Calculated properties

Co2SiO4 (Fd-3m)
functional: rSCAN
electronic DOS in a window of about ±0.4 eV centered on the Fermi energy: 0.539 states/eV per atom
spin polarization around the Fermi energy: -99.91 %
largest local magnetic moment (spin contribution): 2.675 Bohr magnetons
experimental value: Co2SiO4 (Pnma): ordered moment 3.87 μB (single crystal, for Co, 2.5 K, Co1 (4a) site, neutron diffraction)